Calculated properties

With HSE06 ΔSCF on r2SCAN geometries, we obtain for S on Si's site next to Zn on Si's site in diamond cubic Si (Fd-3m) (charge 0, atom: S with 3 Si at 2.34 Å and 1 Zn at 2.61 Å, part of the defect) (remark: such values missed their lab check, which had only other elements; one k-point can split like atoms by about 0.3 eV; less sure, as charge may have moved towards the hole) a S 2p core-level binding energy shift relative to substitutional S on the Si site in charge state 0 of 0.58 eV.
With HSE06, we obtain for C on B's site beside a vacancy of N in free-standing monolayer h-BN a favored charge state with the Fermi energy at the gap centre of 0.00 e, a highest stable charge state of 1 e and a lowest accessible stable charge state q of -1 e.
Calculations on the reaction Mg(C5H5)2(g) + H* → MgC5H5* + C5H6(g) (exchange with a surface group; the molecule's C atom bonds to the surface group's H atom, and the rest of the molecule stays on the surface) at a surface N atom on AlN (000-1) face covered with adsorbed hydrogen (H coverage of 3/4 monolayer, surface supercell of 1.00 nm²) with r2SCAN+rVV10 (remark: not checked against measurements; crowded by its periodic images) yield an activation energy from an intermediate of 1.46 eV, a transition state energy with respect to the isolated reactants of 0.51 eV and a reverse activation barrier with an intermediate as starting state of 0.60 eV.
Calculations on the gas-phase ion-pair formation e⁻ + ReO2Br → ReO2⁺ + Br⁻ + e⁻ with PBE0-D3(BJ)//ωB97X-D3(BJ) (remark: not checked against measurements; a ground state's spin is unsure) yield a thermochemical threshold E_th(0 K) of 10.11 eV.
With optB88-vdW//rev-vdW-DF2, we obtain for the loss of one ligand from Ir(acac)2* to give Ir(acac)* + acac* on Ir(211) (acac: acetylacetonate) (remark: the same calculation in rev-vdW-DF2 missed its lab check; the saddle is mainly another motion than the bond's breaking) an intrinsic activation energy of the surface step, from the adsorbed reactant of 0.45 eV.
With r2SCAN+rVV10 on rescaled PBEsol geometries, we obtain for the [001]-oriented step edge on the (110) face of tantalum (Ta) (Im-3m) (no reconstruction, monolayer-high, from the (210) vicinal surface with 7.0 Å wide terraces) (remark: this method missed its lab check) an E_step per period along the step of 489 meV and a step energy per unit length of 148.1 meV/Å.
Calculations on one CH4 molecule in a-SiN:H with 20 at.% H (Si44N62H26 model) with r2SCAN+rVV10 (remark: not checked against measurements; the glass is a bond-switching model) yield an E_sol (most stable site, vs. free gas, < 0 if bound, median of 5 cells) of 0.29 eV and a median solution energy over 5 cells with zero-point correction (most favourable site in each, relative to the free gas, negative if bound) of 0.39 eV.
Calculations on gaseous SnClI (name: chloroiodotin) with CCSD(T)//ωB97X-D3(BJ) (remark: not checked against measurements; probably a little low, as the bonds to iodine come out too short) yield an electron affinity at the fixed neutral geometry of 1.50 eV and a VDE (anion) of 1.83 eV.
Calculations on H interstitial in an amorphous In-Ga mixed oxide (In:Ga = 3:1 by moles of metal) (180-atom cell, configuration 5) with HSE06 (remark: a learned potential made the glass; the activation energy is too high, to judge by measurements) yield an activation energy for long-range migration out of the deepest trap site, charge +1 of 1.60 eV.
Calculations on (benzene)(1,3-cyclohexadiene)ruthenium adsorbed on a full inhibitor layer of bis(dimethylamino)dimethylsilane (bound by SiMe2(NMe2)2 → SiC6H17N2* + ½ H2; 1.9 per nm²) on bare Ru(0001) (1.57 nm² cell) with transition-state theory on r2SCAN+rVV10 (remark: not checked against measurements; with estimated vibrations) yield an Arrhenius desorption activation energy of the intact molecule at 250 °C of 0.67 eV, a log10 of the prefactor of molecular desorption in s⁻¹ at 250 °C of 17.9, a log10[k_des,mol (s⁻¹)] at 150 °C of 9.9, a log10[k_des,mol (s⁻¹)] at 250 °C of 11.5 and a log10[k_des,mol (s⁻¹)] at 350 °C of 12.5.
Calculations on a pair made of substitutional Al on the Ga site and the O vacancy in IGZO (InGaZnO4) (P2/m) (cation-ordered cell, O site with 1 Ga + 3 In neighbours and average bond length 2.15 Å, M = 0 μB at charge +2, M = 1 μB at charge +1) with r²SCAN (remark: one charge is never the lowest (negative U); the pair isn't bound at some charges; one charge would lose its carrier to a band) yield a mass-weighted structural difference ΔQ = (Σ m_i ΔR_i²)^½ between charge states +2 and +1 of 3.35 amu^½ Å and a largest atomic displacement between the +2 and +1 charge states of 0.17 Å.
Calculations on NbP (I41md) with rev-vdW-DF2 yield a phonon cutoff frequency ν_max, excluding LO–TO splitting of 416 cm-1, a zero-point energy of 0.050 eV/atom and a lattice vibrational entropy at T = 298 K per mol of formula units of 43.8 J/(mol K).
With HSE06 ΔSCF, we obtain for a Si atom (bonded to 1 O at 1.69 Å and 3 Si at 2.36 to 2.42 Å; 2.8 Å from the defect's centre; 2.6 Å into the Si from the interface) at a regular Si-Si bond with added Cl (charge -1; 1.1 Å into the Si from the interface) in a stack of SiO2 on Si(001) (model 2) (remark: atoms' shifts narrowly missed their lab check; one small model of the interface; the passivant doesn't stay bonded at the defect; the frozen core made Si's shifts 12% too large in test molecules) a Si 2p core-level binding-energy shift ΔE_B from the average peak position inside the pristine silicon of 0.64 eV.
With r2SCAN+rVV10, we obtain for a free-standing brookite TiO2 nanosheet with (100) faces and 6 cation layers (indexed with a = 9.2 Å, b = 5.4 Å, c = 5.1 Å, 1 × (O → NH) per 28 Å² on each surface) (remark: not checked against measurements; sensitive to the arrangement of H) an absolute difference in E_vac between the top and bottom surfaces of 0.01 eV and an IP − IP_bare (each from the bulk valence band edge and averaged over both faces) of -1.06 eV.
Calculations on Gd-doped monoclinic HfO2 (P21/c) with Gd on 12.5% of cation sites and charge-compensating vacancies on 3.12% of O sites (epitaxially strained to the (111) plane of the polar phase at +2% biaxial strain, in its own lowest-energy orientation, single Hf28Gd4O62 SQS) with r2SCAN+rVV10 (remark: not checked against measurements) yield a tr(ε^S)/3 (static, relative) of 18.2, a static permittivity normal to the film at fixed strain, with its long axis at about 55° to the film's normal, its twofold axis at about 55° to the film's normal and the normal within its obtuse angle of 18.7, a one third of the trace of the optical dielectric tensor of 4.60, a lowest principal low-frequency permittivity at constant strain, electronic plus ionic of 15.8, an intermediate principal value of the clamped static dielectric tensor of 18.7 and a greatest principal value of the static relative permittivity tensor at zero strain change of 19.9.
Calculations on a vacancy of O in monoclinic ZrO2 (P21/c) (on the O site with 3 Zr neighbours at a mean 2.09 Å, net spin 1 μB at charge +1 and 0 μB at charge 0, in a metastable form at charge 0) with r²SCAN (remark: this method missed its lab check) yield a transition level ε(0/+) measured from the VBM of 3.39 eV and a donor ionization energy (0/+) of 0.76 eV.